DFT results

Ti3Te in Pm-3n, neutral Ti vacancy, 32-atom cell, Ti-rich; r²SCAN; E_f: 1.09 eV
In2GeGa2Te5 in Cm, monoclinic, Pb-for-Ga substitution (site 2 of 2), 1 in every 6 substituted; MACE-MPA-0 (machine-learned potential); substitution energy: -0.10 eV
Cs4La4Se3STe4 in R3m, rhombohedral; PBEsol; V/N: 37.7 Å³/atom
(101) Ag4RhSc5 surface in P4/mmm, tetragonal, 6.5 Å thick layer; optB88-vdW (remark: doubtful); density of states within about 0.2 eV of the Fermi energy: 1.049 states/eV per atom
Cu4Sc3Si2 in P-62m, hexagonal, neutral missing Si atom, 27-atom simulation cell, with respect to the elemental phases; r²SCAN; E_f: 2.42 eV
auricupride (Cu3Au), (311) slab, 5.6 Å thick layer; r²SCAN; mean nearest-neighbour (NN) spacing: 2.522 Å; separation of the film's two opposite outermost atomic planes: 4.376 Å; shortest interatomic contact: 2.469 Å
Al3InGa2Te6 in Cm; r²SCAN; V/N: 26.3 Å³/atom
Ca2SnO4 in Pbam, Re substituting for Sn, 1 in 4; LDA (remark: doubtful: the moment doesn't fit the electron count, so bands are partly filled on this k-mesh); net μ_spin per cell: 2.603 Bohr magnetons; maximum site-projected spin moment: 1.869 Bohr magnetons
(001) Nb3Ti2N5 surface in C2/m, monoclinic, 14.5 Å thick layer; r2SCAN+D3(BJ)-ATM; work function: 3.18 eV
La2CoCuC in P4/mmm, Pt substituting for Cu, 1 in 6; HSE06; density of states within about 0.4 eV of the Fermi energy: 0.420 states/eV per atom
Bi3Ag4Mg4Sb in I4mm, tetragonal; PBEsol; formation energy per atom: -0.16 eV/atom
PtAg in Pmmn, (010) surface, 11.8 Å film; HSE06 (remark: doubtful: the cells may differ in a second way, such as a distortion that only some of them made, so their differences needn't come from the stated change); work function: 4.97 eV
GaZnIr2 in Fm-3m, cubic, neutral missing Ir atom, simulation box of 32 atoms; r²SCAN; density of states within about 0.4 eV of the Fermi energy: 0.310 states/eV per atom
Al2Ga2PAs3 in Fmm2, orthorhombic; PBEsol; theoretical largest Eg near the Fermi energy: 1.155 eV; theoretical gap between the highest occupied and lowest unoccupied levels: 1.155 eV
(11-20) CuKCl2 surface in R-3m, rhombohedral, 9.7 Å thick layer; PBEsol+D3(BJ); electron affinity (EA): 2.20 eV
(110) InNbHf surface in I4mm, tetragonal, 17.5 Å thick layer; r²SCAN; density of states within about 0.2 eV of the Fermi energy: 1.223 states/eV per atom
Bi6Sn3SbAs2 in C2/m, monoclinic; MACE-MPA-0 (machine-learned potential); V/N: 30.4 Å³/atom
(11-20) Au2Nb surface in P6/mmm, hexagonal, 6.9 Å thick layer; HLE17; density of states within about 0.2 eV of the Fermi energy: 0.917 states/eV per atom
Zr5GaSn2 in C2/c, neutral Zr-on-Sn antisite, 32-atom cell, from the pure elements; MS1 (remark: doubtful: it includes the strain energy of another functional's geometry); E_f: 2.50 eV
AgSc5Se6S2 in R3m, rhombohedral; PBEsol; orientationally averaged effective hole mass (harmonic average): 0.924 mₑ; E_mix (ref. Sc5AgS8 and Sc5AgSe8, both F-43m): 1.862 meV atom⁻¹
14H-PbI2 in P3m1, sheet, 3 layers; HISS; ionisation energy: 7.02 eV
ZrTeSe4 in C2/m, monoclinic, ultrathin sheet, 2-layer; TM; electron affinity (EA): 4.61 eV
CoPd2Al3 in P4/mmm, (110) surface, 4.1 Å film; r²SCAN (remark: doubtful: it includes the strain energy of another functional's geometry); specific surface energy: 1.62 J/m^2
Cd4HgSe2Te3 in R3m, (010) surface, 6.7 Å film; PET-OMat-S (machine-learned potential); specific surface energy: 0.20 J/m^2
GaCuBeSe3 in Cm, monoclinic; PBEsol (remark: doubtful); orientationally averaged effective hole mass (harmonic average): 0.282 mₑ
Ni2ZrSi2 in I4/mmm, tetragonal, Sb-for-Si substitution, 1 in every 10 substituted; PBEsol; density of states within about 0.4 eV of the Fermi energy: 0.578 states/eV per atom
Zr2SO3I4 in P1; r2SCAN+D3(BJ); V/N: 27.9 Å³/atom
TiIr in Cmcm, (010) surface, 4.1 Å film; r²SCAN; mean nearest-neighbour (NN) spacing: 2.602 Å; separation of the film's two opposite outermost atomic planes: 2.131 Å; shortest interatomic contact: 2.602 Å
Sn11Au6Ni6La6Sb in Cmm2, orthorhombic; SCAN+rVV10; density of states within about 0.4 eV of the Fermi energy: 0.385 states/eV per atom
TaCo4Ag in F-43m, Au substituting for Ag, 1 in 4; r²SCAN (remark: doubtful: it includes the strain energy of another functional's geometry); substitution energy: -0.69 eV
(100) IrCs2ClBr5 surface in I4mm, tetragonal, 3.7 Å thick layer; PBEsol; work function: 5.69 eV
InAu2La3Mg3 in P31m, trigonal; r2SCAN+SOC; density of states within about 0.4 eV of the Fermi energy: 0.681 states/eV per atom